First-principles data

Formula	System	Functional	Remark	Result
model ruthenium native oxide, disordered RuO2 on Ru(0001), OH density 3.8 per nm²	reaction C3H9Si* + H2O → C3H10OSi + H* at a full inhibitor layer of (dimethylamino)trimethylsilane (bound by SiMe3(NMe2) + H* → SiC3H9* + C2H7N; 2.5 per nm²), 1.57 nm² of surface per supercell	RPBE//r²SCAN+rVV10	r2SCAN+rVV10 missed its lab check on layers' densities and losses; its electronic state is in doubt; one patch of a glass that a learned potential made	reaction energy (from the separated reactants to the adsorbed products) 0.04 eV; reaction energy (from the separated reactants to the separated products) -0.66 eV; desorption energy of the gaseous product -0.70 eV
bare Mo(110)	reaction Mo(CO)6 → Mo(CO)5* + CO* at a full inhibitor layer of diethyl sulfide (bound by Et2S → C2H5S* + C2H5*; 2.6 per nm²), 1.54 nm² cell, gas at 10 Pa	transition-state theory on rev-vdW-DF2//r²SCAN+rVV10	not checked against measurements; from a constrained structure, not a true saddle; other bonds change too; the inhibitors move aside, over an unknown barrier; the top may be a constrained point on the way into the layer; with estimated vibrations	log10 of the net rate per site in s⁻¹, ignoring competing reactions (150 °C) -15.2; log10 of the net rate per site in s⁻¹, ignoring competing reactions (250 °C) -12.9; log10 of the net rate per site in s⁻¹, ignoring competing reactions (350 °C) -11.4
bare Ta(110)	reaction Hf(NMe2)4 → C8H23HfN4* + H* (by C-H scission; Hf(NMe2)4 = tetrakis(dimethylamido)hafnium), 1.23 nm² cell	RPBE//r²SCAN+rVV10	r2SCAN+rVV10 missed its lab check on barriers	activation barrier (from the adsorbed state) 0.50 eV; transition-state energy (relative to the separated reactants) 0.39 eV
amorphous WO3 with 4.1 OH per nm² (a model of tungsten's native oxide)	reaction O-H* + MoO2Cl2 → O-MoO2Cl* + HCl at a full inhibitor layer of trimethoxy(propyl)silane (bound by Si(nPr)(OMe)3 + H* → SiC5H13O2* + CH4O; 2.0 per nm²), 1.46 nm² cell, gas at 10 Pa	transition-state theory on rev-vdW-DF2//r²SCAN+rVV10	not checked against measurements; a product has no bond to the surface, and might desorb; a surface atom is drawn up, over an unknown barrier; from a constrained structure, not a true saddle; one patch of a glass that a learned potential made; with estimated vibrations	log10 of the reverse rate constant in s⁻¹ (400 °C) 9.7
clean TiN(100) surface	reaction C2H2N3* + H2 → triazole + H* at a full inhibitor layer of 1,2,4-triazole (bound by triazole → C2H2N3* + ½ H2; 5.6 per nm²), in-plane cell area 1.78 nm², pressure of the gas 10 Pa	transition-state theory on rev-vdW-DF2//r²SCAN+rVV10	r2SCAN+rVV10 missed its lab check on layers' densities and losses	Arrhenius activation energy of desorption of the gaseous product (250 °C) 0.97 eV; log10 of the rate constant of desorption of the gaseous product in s⁻¹ (250 °C) 9.0
bare Ru(0001) surface	reaction C5H9O2* → C5H9O* + O* at a full inhibitor layer of pivalic acid (bound by tBuCOOH → C5H9O2* + ½ H2; 3.8 per nm²), 1.57 nm² of surface per supercell	transition-state theory on optB88-vdW//r²SCAN+rVV10	r2SCAN+rVV10 missed its lab check on layers' densities and losses; faster ways of decomposing weren't searched; the loss may only thin the layer; the product can fall back, so it assumes a further step that takes 1 s; the products may lie far above their lowest places; with estimated vibrations	log10 of the net rate per site in s⁻¹, ignoring competing reactions (150 °C) -4.8; log10 of the net rate per site in s⁻¹, ignoring competing reactions (250 °C) -4.0; log10 of the net rate per site in s⁻¹, ignoring competing reactions (350 °C) -3.4; log10 of the net rate per site in s⁻¹, ignoring competing reactions (450 °C) -2.9
bare W(110) surface	reaction SiH3(NSi2H6) → SiH3(NSi2H6)* (between the inhibitors) at a full inhibitor layer of aniline (bound by aniline → C6H6N* + ½ H2; 2.7 per nm²), in-plane cell area 1.48 nm², pressure of the gas 10 Pa	transition-state theory on r²SCAN+rVV10	not checked against measurements; from a constrained structure, not a true saddle; the inhibitors move aside, over an unknown barrier; the top may be a constrained point on the way into the layer; with estimated vibrations	log10 of the net rate per site in s⁻¹, ignoring competing reactions (150 °C) 2.7; log10 of the net rate per site in s⁻¹, ignoring competing reactions (250 °C) 2.2; log10 of the net rate per site in s⁻¹, ignoring competing reactions (350 °C) 1.5
amorphous SiO2 with 4.1 OH per nm²	reaction C4H7O2* + H2O → nPrCOOH + OH* at a full inhibitor layer of butanoic acid (bound by nPrCOOH + OH* → C4H7O2* + H2O; 3.4 per nm²), 1.45 nm² cell, gas at 10 Pa	transition-state theory on rev-vdW-DF2//r²SCAN+rVV10	r2SCAN+rVV10 missed its lab check on layers' densities and losses; one patch of a glass that a learned potential made; the slab has a lower form	Arrhenius activation energy of desorption of the gaseous product (250 °C) 0.97 eV; log10 of the rate constant of desorption of the gaseous product in s⁻¹ (250 °C) 9.7
amorphous HfO2 with 6.7×10¹⁴ OH/cm²	reaction C6H6O3P* + H* → C6H6 + HO3P* at a full inhibitor layer of phenylphosphonic acid (bound by PhPO3H2 + OH* → PC6H5O3* + H* + H2O; 3.3 per nm²), 1.19 nm² of surface per supercell	transition-state theory on rev-vdW-DF2//r²SCAN+rVV10	r2SCAN+rVV10 missed its lab check on layers' densities and losses; one patch of a glass that a learned potential made	Arrhenius activation energy of the forward reaction (250 °C) 2.29 eV; log10 of the rate constant of the forward reaction in s⁻¹ (250 °C) -8.9
amorphous Si3N4 with 4.3 NH2 and 4.3 NH per nm²	reaction Ru(acac)2(CO)2 → RuC12H14O6* (in which the surface's Si-N bond parts; Ru(acac)2(CO)2 = bis(acetylacetonato)dicarbonylruthenium), 2.33 nm² cell, gas at 10 Pa	transition-state theory on HSE06-D3(BJ)//r²SCAN+rVV10	r2SCAN+rVV10 missed its lab check on sticking probabilities; its edge-sharing tetrahedra may be unusually reactive; one patch of a glass that a learned potential made; the slab has a lower form	Arrhenius activation energy of the reaction from the adsorbed state (250 °C) 1.38 eV; log10 of the rate constant of the reaction from the adsorbed state in s⁻¹ (250 °C) -2.3; log10 of the reverse rate constant in s⁻¹ (250 °C) 2.1; log10 of the forward rate per site in s⁻¹, ignoring the reverse reaction (250 °C) -7.7
a-MoO3 with 4.1 OH/nm² (Mo native oxide model)	reaction O-H* + Ru(tmm)(CO)3 → O-Ru(CO)3(tmm·H)* (Ru(tmm)(CO)3 = tricarbonyl(trimethylenemethane)ruthenium) at a full inhibitor layer of butanethiol (bound by BuSH + OH* → C4H9S* + H2O; 4.1 per nm²), less one molecule per cell,, 1.46 nm² of surface per supercell	HSE06-D3(BJ)//r²SCAN+rVV10	not checked against measurements; from a constrained structure, not a true saddle; one patch of a glass that a learned potential made	transition-state energy (relative to the separated reactants) 1.38 eV; activation barrier (from the adsorbed state) 2.09 eV; shift of the transition-state energy by the inhibitor (inhibited less uninhibited surface, each at its best site) 1.40 eV
amorphous Al2O3 with 7.2×10¹⁴ OH/cm²	reaction [C6H6N]* + GaCl3 → Cl* + [C6H6N]GaCl2 at a full inhibitor layer of aniline (bound by aniline + OH* → C6H6N* + H2O; 4.5 per nm²), in-plane cell area 1.11 nm², pressure of the gas 10 Pa	transition-state theory on rev-vdW-DF2//r²SCAN+rVV10	not checked against measurements; an unconfirmed saddle; one patch of a glass that a learned potential made; the slab has a lower form; with estimated vibrations	log10 of the rate constant of the reaction from the adsorbed state in s⁻¹ (250 °C) -4.0
clean TiC(100) surface	Mo(CO)6 adsorbed, 1.21 nm² of surface per supercell	RPBE//r²SCAN+rVV10	not checked against measurements	molecular adsorption energy (negative if bound) 0.90 eV
bare Cu(110) surface	reaction [C4H9S]* + HfCl4 → Cl* + [C4H9S]HfCl3 at a full inhibitor layer of butanethiol (bound by BuSH → C4H9S* + ½ H2; 5.6 per nm²), less one molecule per cell,, 1.08 nm² of surface per supercell	rev-vdW-DF2//r²SCAN+rVV10	not checked against measurements; from a constrained structure, not a true saddle; the products lie above the transition state; the top may be a constrained point on the way into the layer	transition-state energy (relative to the separated reactants) 0.33 eV
amorphous Ta2O5 surface with 4.7 OH per nm², after dissociative adsorption Ru(chd)(CO)3 → Ru(chd)(CO)2* + CO	reaction Ru(chd)(CO)2* + H2 → RuH(CO)2(chd·H)* (and then RuC8H10O2 leaves to the gas), in-plane cell area 1.27 nm², pressure of the gas 10 Pa	transition-state theory on optB88-vdW//r²SCAN+rVV10	not checked against measurements; a higher saddle may lie on the way; a lower path may exist; an upper limit; one patch of a glass that a learned potential made; the precursor's own reaction is doubtful; the saddle may be that of another motion; the slab has a lower form	log10 of the net rate per site in s⁻¹, ignoring competing reactions (150 °C) -5.4; log10 of the net rate per site in s⁻¹, ignoring competing reactions (250 °C) -3.7; log10 of the net rate per site in s⁻¹, ignoring competing reactions (350 °C) -2.5; log10 of the net rate per site in s⁻¹, ignoring competing reactions (450 °C) -1.6
hydroxylated hexagonal La2O3(0001) slab with a surface OH concentration of 10.0 nm⁻²	bis(ethylcyclopentadienyl)ruthenium adsorbed, 1.20 nm² of surface per supercell	r²SCAN+rVV10	the slab has a lower form; the surface has many forms, and lower ones may exist	shortest distance from the molecule's H to the surface's La 2.89 Å; net Bader charge of the adsorbed molecule -0.01 e
hydroxylated monoclinic ZrO2(-111) with 4.5 bridging OH nm⁻²	reaction Zr(NMe2)4 → Zr(NMe2)3* + NMe2* (Zr(NMe2)4 = tetrakis(dimethylamido)zirconium) at a full inhibitor layer of acetylacetone (enol) (bound by Hacac + OH* → C5H7O2* + H2O; 3.0 per nm²), in-plane cell area 1.33 nm², pressure of the gas 10 Pa	transition-state theory on ωB97M-V//r²SCAN+rVV10	not checked against measurements; from a constrained structure, not a true saddle; with estimated vibrations	log10 of the rate constant of the reaction from the adsorbed state in s⁻¹ (250 °C) -26.6
Si(100)-(2×1), with one H on each dimer atom, carrying the product of Si-H* + MoO2Cl2 → Si-MoO2Cl* + HCl (with one of its O inserted into a bond of the surface)	reaction MoOCl(μ-O)* + H2 → MoHO(μ-O)* + HCl, 1.18 nm² of surface per supercell	optB88-vdW//r²SCAN+rVV10	not checked against measurements; a barrierless path may exist; a lower path may exist; a spin crossing wasn't calculated; a structure isn't fully relaxed; the precursor's own reaction is doubtful	transition-state energy (relative to the separated reactants) 1.24 eV
Cu2O(100) with 5.6 bridging OH per nm² (a model of copper's native oxide), carrying the product of O-H* + MoO2(acac)2 → O-MoO2(acac)* + Hacac	reaction MoO2(acac)* + H2 → MoHO(OH)(acac)*, 1.43 nm² of surface per supercell	HSE06-D3(BJ)//r²SCAN+rVV10	not checked against measurements; the precursor's own reaction is doubtful	activation barrier (from the adsorbed state) 1.46 eV; transition-state energy (relative to the separated reactants) 1.33 eV; reaction energy (from the separated reactants to the adsorbed products) 0.25 eV
NH2/OH/NH-terminated amorphous Si2N2O (1.7, 3.4 and 3.4 groups/nm², respectively)	bis(cyclopentadienyl)ruthenium adsorbed, in-plane cell area 1.18 nm², pressure of the gas 10 Pa	transition-state theory on r²SCAN+rVV10	not checked against measurements; one patch of a glass that a learned potential made; the slab has a lower form	log10 of the equilibrium fractional coverage by the intact molecule, ignoring reactions (250 °C) -5.7
amorphous TiO2 with 4.1 OH per nm², carrying the product of O-H* + Mo(MeCp)(CO)2(NO) → O-Mo(CO)2(NO)* + MeCpH	H2 adsorbed, 1.46 nm² cell	optB88-vdW//r²SCAN+rVV10	not checked against measurements; one patch of a glass that a learned potential made	molecular adsorption energy (negative if bound) -0.34 eV
bare TaN(100) (cubic, distorted)	MoCl5 adsorbed on a full inhibitor layer of (dimethylamino)trimethylsilane (bound by SiMe3(NMe2) → SiC5H14N* + ½ H2; 1.9 per nm²), 1.54 nm² of surface per supercell	optB88-vdW//r²SCAN+rVV10	not checked against measurements; its electronic state is in doubt; the ideal slab's distortion is peculiar to this cell	molecular adsorption energy (negative if bound) -6.01 eV
wurtzite CoO(0001) with 5.7 bridging OH per nm² (a model of cobalt's native oxide)	reaction HfCl4 → HfCl3* + Cl* at a full inhibitor layer of 3-hexyne (bound by hexyne + H* → C6H11*; 2.8 per nm²), 1.40 nm² cell, gas at 10 Pa	transition-state theory on rev-vdW-DF2//r²SCAN+rVV10	not checked against measurements; from a constrained structure, not a true saddle; the top may be a constrained point on the way into the layer; the top of the way in, as none of the reaction's own was located; this method nearly closes the oxide's gap; with estimated vibrations	log10 of the rate constant of the reaction from the adsorbed state in s⁻¹ (250 °C) 6.3
bare NiSi(010), in the setting Pnma, whose b is the shortest axis	reaction RuCp2 → Ru(C5H5)* + C5H5* (RuCp2 = bis(cyclopentadienyl)ruthenium), 1.13 nm² cell	RPBE//r²SCAN+rVV10	r2SCAN+rVV10 missed its lab check on barriers; a higher saddle may lie on the way; a structure isn't fully relaxed; crowded by its periodic images; the path was followed in a higher electronic state; the slab has a lower form	transition-state energy (relative to the separated reactants) 1.41 eV